Simulation summary

Q: What does GGA-PBEsol give for the band of the bend of CH bonded to two C and Ir (mixed with the rock of CH2 bonded to two C; the 8th highest in wavenumber of 8 such; one mode per cell) at the reacting site after the step O-H* + Ir(EtCp)(cod) → O-Ir(cod)* + EtCpH (cod = 1,5-cyclooctadiene) on α-cristobalite SiO2(101) surface with 4.9 single silanol groups per nm² (cell area 1.6 nm²) (remark: such values missed their lab check in r2SCAN+rVV10; another conformer than in r2SCAN+rVV10; the product may have lower forms)?
A: The harmonic wavenumber is 819 cm-1.

Task: estimate the r2SCAN+rVV10 result for the band of the Si-Cl stretch of Cl bonded to Si (one mode per cell) at the reacting site after the step MoO2Cl2 → MoO2Cl* + Cl* on bare Si(100), with buckled dimers (p(2×2)) (1.2 nm² cell) (remark: the product may have lower forms).
Answer: harmonic wavenumber 533 cm-1

Q: What does r²SCAN give for the Mn_Ga–Mg_Ga center in wurtzite GaN (charge -1, Cs symmetry, local vibrational mode: the 3rd highest of 4, in a phonon gap) (remark: its lab check passed, but had no case like this)?
A: The harmonic wavenumber is 363 cm-1 and the harmonic wavenumber (²⁶Mg in place of ²⁴Mg at the defect's Mg) is 358 cm-1.

Q: What does r²SCAN give for the C_i–Sn_C center in diamond (C) (charge -1, Cs symmetry, further mode above the host's phonon bands: the 3rd highest of 3 calculated, largest on a C with 4 C as neighbours) (remark: the defect has a further local mode, which wasn't calculated)?
A: The harmonic wavenumber is 1385 cm-1.

Q: What does r2SCAN+rVV10 give for the band of the O-H stretch of OH bonded to Ga (2 modes per cell) at the reacting site before the step O-H* + O-AlCl2* → (O)2AlCl* + HCl (earlier: AlCl3 monomer binds at O-H and loses Cl as HCl) on amorphous InGaZnO4 with 6.9 OH/nm² (cell area 1.2 nm²) (remark: such values missed their lab check in r2SCAN+rVV10; one small patch, and a learned potential made the glass; other bonds also changed, which the equation doesn't show)?
A: The harmonic wavenumber (intensity-weighted mean) is 3806 cm-1, the anharmonic wavenumber (Morse estimate) is 3620 cm-1 and the harmonic wavenumber with D in place of H is 2771 cm-1.

Task: estimate the rev-vdW-DF2 result for the band of the antisymmetric Mo-O stretch of O bonded to three Mo and Si (the lower in wavenumber of 2 such; one mode per cell) at the reacting site after the step SiMe3(NMe2) → SiMe3* + NMe2* on Mo(110) with O occupying threefold hollows at half-monolayer coverage, (2×1) (cell area 1.1 nm²) (remark: such values missed their lab check in r2SCAN+rVV10; the product may have lower forms).
Answer: harmonic wavenumber 357 cm-1

Q: What does rev-vdW-DF2 give for the band of the scissor of CH2 bonded to C and S (one mode per cell) at the reacting site after the step EtSH → SEt* + H* (EtSH dissociates at a bond to H) on bare tungsten (110) substrate (cell area 1.1 nm²) (remark: such values missed their lab check in r2SCAN+rVV10; the product may have lower forms)?
A: The harmonic wavenumber is 1402 cm-1.

Q: What does GGA-PBEsol give for the band of the O-H stretch of OH bonded to two Hf (2 modes per cell) at the reacting site after the step O-H* + O-HfCl3* → (O)2HfCl2* + HCl (earlier: HfCl4 binds at O-H and loses Cl as HCl) on amorphous HfO2 with 6.7 OH/nm² (cell area 1.2 nm²) (remark: such values missed their lab check in r2SCAN+rVV10; one small patch, and a learned potential made the glass; the product may have lower forms)?
A: The harmonic wavenumber (intensity-weighted mean) is 3681 cm-1.

Task: estimate the r2SCAN+rVV10 result for the band of the symmetric N-H stretch of weakly hydrogen-bonded NH2 bonded to Si (2 modes per cell) at the reacting site after the step N-MoF5* + NH3 → N-MoF4(NH2)* + HF (earlier: MoF6 binds at N-H and loses F as HF; one surface proton had also moved) on (0001) surface of β-Si3N4 bearing 6.0 NH2 and 6.0 NH per square nanometer (cell area 1.5 nm²) (remark: such values missed their lab check in r2SCAN+rVV10; the product may have lower forms).
Answer: harmonic wavenumber (intensity-weighted mean) 3501 cm-1 and harmonic wavenumber with D in place of H 2531 cm-1

Q: What does r²SCAN give for S on O's site next to Zn on Ga's site in beta-Ga2O3 (space group C2/m) (charge +3, at a 6-fold site of Ga and a 4-fold site of O, C1 but nearly Cs symmetry, local vibrational mode: the 2nd highest of 2, an asymmetric O-S-O stretch) (remark: its lab check passed, but had no case like this)?
A: The harmonic wavenumber is 894 cm-1 and the harmonic wavenumber (³⁴S in place of ³²S at the defect's S) is 885 cm-1.

Task: estimate the r2SCAN+rVV10 result for the band of the Zr-O stretch of O bonded to Mo and Zr (mixed with the Mo-O stretch of O bonded to Mo and three Zr; Mo-Cl stretch of Cl bonded to Mo; one mode per cell) at the reacting site after the step MoO2Cl2 → MoO2Cl* + Cl* on bare monoclinic ZrO2(-111) (1.3 nm² cell) (remark: such values missed their lab check in r2SCAN+rVV10; the product may have lower forms).
Answer: harmonic wavenumber 481 cm-1

Task: estimate the rev-vdW-DF2 result for the band of the bend of GeH bonded to three Ge (2 modes per cell) beside the reacting site before the step PH3(g) → PH2* + H* (at two bonded surface atoms (bare Ge and bare Ge)) on otherwise hydrogen-covered germanium (110) face (cell area 1.4 nm²).
Answer: harmonic wavenumber (intensity-weighted mean) 547 cm-1

Task: estimate the PBEsol at r2SCAN's lattice result for the point defect C_Al in w-AlN (charge +2, Cs symmetry, local vibrational mode: the 3rd highest of 3, mostly of atoms other than the defect's C) (remark: may lie within the host's longitudinal optical band).
Answer: harmonic wavenumber 929 cm-1